Calculated properties

Cu6TiGeTa6O22 [R-3]
functional: r²SCAN+U
incompressibility: 219 GPa

trigonal La3CuNi2O9 [P-3c1]
functional: DFT (r2SCAN)
incompressibility: 181 GPa

Li4RhAu6Ge6 [Im-3m]
functional: DFT (PBEsol)
incompressibility: 106 GPa

orthorhombic BeSiS3 [C222]
functional: r²SCAN+rVV10
incompressibility: 68 GPa

orthorhombic CaZnO2 [Pnma]
functional: DFT (r2SCAN)
incompressibility: 109 GPa

orthorhombic PbP2N4 [Ama2]
functional: DFT (r2SCAN)
incompressibility: 153 GPa

rhombohedral lithium vanadium disulfide [R3m]
functional: DFT (r2SCAN)
incompressibility: 63 GPa

scrutinyite (plumbic oxide)
functional: DFT (r2SCAN)
incompressibility: 125 GPa
measured: bulk modulus = 141 GPa (II)

orthorhombic Ba3SnTe4Br2 [Cmc2_1]
functional: DFT (r2SCAN)
incompressibility: 23 GPa

monoclinic InSe2 [C2/m]
functional: r²SCAN+rVV10
incompressibility: 34 GPa

monoclinic MnAl6C5 [P2/c]
functional: DFT (r2SCAN)
incompressibility: 160 GPa

tetragonal Tm4As3S3 [P4mm]
functional: DFT (r2SCAN)
incompressibility: 81 GPa

cubic In3S4 [Fd-3m]
functional: DFT (r2SCAN)
incompressibility: 61 GPa

tetragonal Ca3Y2Cu5O10 [P4/mmm]
functional: DFT (r2SCAN)
incompressibility: 138 GPa

trigonal tellurium(IV) oxide [P3_221]
functional: DFT (r2SCAN)
incompressibility: 38 GPa
measured: TeO2 (tetragonal, P41212): bulk modulus = 44.4 GPa

Na5LiAl2F12 [R3]
functional: DFT (r2SCAN)
incompressibility: 57 GPa

NaZnBr3 [R-3]
functional: DFT (r2SCAN)
incompressibility: 28 GPa

LiSiAsTe [Pca21]
functional: DFT (r2SCAN)
incompressibility: 34 GPa

rhombohedral manganese hexafluorozirconate [R-3]
functional: r²SCAN+U+rVV10
incompressibility: 18 GPa

cubic BaSiC [F-43m]
functional: DFT (r2SCAN)
incompressibility: 24 GPa

tetragonal Cs3MnH5 [I4/mcm]
functional: DFT (r2SCAN)
incompressibility: 13 GPa

cubic LiCuS [F-43m]
functional: DFT (r2SCAN)
incompressibility: 73 GPa

orthorhombic ScIrTe [Pnma]
functional: r²SCAN+rVV10
incompressibility: 124 GPa

trigonal Zr4N3Cl2 [P-3m1]
functional: DFT-LDA
incompressibility: 75 GPa

trigonal NaGaTe2 [P3m1]
functional: r²SCAN+rVV10
incompressibility: 24 GPa

Gd3ScO6 [P21/c]
functional: DFT (r2SCAN)
incompressibility: 157 GPa

orthorhombic ZnCoFeO4 [Imma]
functional: r²SCAN+U
incompressibility: 184 GPa

rhombohedral Ni3GaTe2 [R3m]
functional: r²SCAN+rVV10
incompressibility: 56 GPa

hexagonal Mg7Si2B10 [P-6m2]
functional: DFT (r2SCAN)
incompressibility: 125 GPa

monoclinic InZr2Te4 [P2/m]
functional: r²SCAN+rVV10
incompressibility: 29 GPa

monoclinic SmBiAl2Mo2O12 [P2_1]
functional: DFT (r2SCAN)
incompressibility: 162 GPa

monoclinic ordered NiGe0.5Si0.5 [P2_1/m]
functional: DFT (r2SCAN)
incompressibility: 163 GPa